First-principles data

Cl2 H1 Rb1 in I4/mcm, tetragonal; r²SCAN+D4; m_e*: 0.43 mₑ
Al1 Si2 Y1 in P3̄m1, trigonal; r2SCAN; density: 3.637 g/cm3; nearest-neighbor distance averaged over all atoms: 2.579 angstrom; cell length a: 4.108 angstrom; c-axis lattice parameter: 10.75 angstrom; average nearest-neighbor distance at the 12-coordinate Y site: 3.142 angstrom
Fe1 Ni10 Pt1 in C2/m, monoclinic, -0.8% strain applied along the [010] axis; r²SCAN+rVV10; computed electronic band gap: 0.00 eV
O6 Sc2 Ti1 Zn1 in R3̄, rhombohedral; HSE06; stiffness matrix element C13: 78.92 GPa; stiffness matrix element C33: 245.4 GPa; stiffness matrix element C44: 67.11 GPa; isotropic Poisson ratio (VRH): 0.298; longitudinal sound speed in the polycrystalline material: 7.610 km s⁻¹; transverse elastic wave velocity in the polycrystal: 4.079 km s⁻¹
K3TeH in Pm-3m; PET-OMat-S+D3(BJ) (machine-learned potential); mean atomic volume: 29.2 Å³/atom
RbGaGe in P63/mmc, on the lattice of KGaGe; HSE06; computed minimum direct energy gap: 0.992 eV
Ga4BSb5 in R3m; SevenNet-0 (machine-learned potential); VRH shear modulus G: 14.71 GPa; aggregate Young's modulus Y (VRH): 39.84 GPa; stiffness matrix element C11: 63.52 GPa; stiffness matrix element C12: 34.22 GPa; stiffness matrix element C13: 33.49 GPa; stiffness matrix element C33: 81.26 GPa
As2 B1 Ga2 Sb1 in Imm2, orthorhombic; revTPSS; mean atomic volume: 21.1 Å³/atom
GeSi2 in I-4m2, -2.4% uniaxial strain along [001]; PBE0; computed minimum direct energy gap: 1.449 eV
infinite-layer SrCuO₂, under +4.5% shear between [110] and [001]; PET-OMAD-S (machine-learned potential); strain energy: 3.958 meV per atom; τ: 2.225 GPa
Ga2 In1 N2 Sb1 in Cm, monoclinic; HSE12s (remark: doubtful: it relaxed to a cell whose proportions differ from the given one's by over 8%); density of states within about 0.2 eV of the Fermi energy: 0.138 states/eV per atom
Mo4 Nb1 Pt2 Rh1 in P4̄m2, tetragonal; PBEsol; wavenumber of the lowest-lying optical phonon at the Brillouin zone centre (negative if imaginary): 62.56 1/cm